r²SCAN+rVV10 run on clean (0001) surface of ruthenium, tricarbonyl(trimethylenemethane)ruthenium adsorbed on a full inhibitor layer of benzenethiol (bound by PhSH → C6H5S* + ½ H2; 1.9 per nm²), less one molecule per cell,, 1.57 nm² cell finished: shortest distance from the molecule's Ru to the surface's Ru = 2.62 Å, shortest distance from the molecule's C to the surface's Ru = 1.96 Å, height of the precursor's Ru above the undisturbed layer's top heavy atom = 0.1 Å, net Bader charge of the adsorbed molecule = -1.28 e